Crystal; Case; Functional; Remark; Infrared intensity (per cell, summed over both in-plane directions) [km/mol]
(101)-oriented alpha-cristobalite SiO2 with 4.9 Q3 Si-OH surface sites per nm²; "band of the antisymmetric Hf-N stretch of N bonded to two C and Hf (mixed with the rock of CH3 bonded to N; symmetric N-C stretch of CH3 bonded to N; one mode per cell) at the reacting site after the step La-O-H* + Hf(NMe2)4 → La-O-Hf(NMe2)3* + HNMe2 (earlier: LaCp3 binds at O-H and loses Cp as CpH, then H2O replaces the grafted group's Cp with OH, releasing CpH (twice)), 1.6 nm² surface cell"; DFT-PBEsol; "not checked against measurements; another conformer than in r2SCAN+rVV10; other bonds also changed, which the equation doesn't show; the product may have lower forms; rough, from few k-points"; 39